Calculated properties

A Si atom (bonded to 3 O at 1.61 to 1.64 Å and 1 N at 1.74 Å; 4.3 Å into the amorphous SiO2 from the interface) in a stack of nitrided SiO2/Si(110) was studied in r²SCAN ΔSCF on HSE06 geometries (remark: atoms' shifts narrowly missed their lab check; one small model of the interface; the frozen core made Si's shifts 12% too large in test molecules; includes this model's interface dipole), where its Si 2p BE shift (reference: mean Si⁰ peak position inside the Si layer) equals 3.71 eV.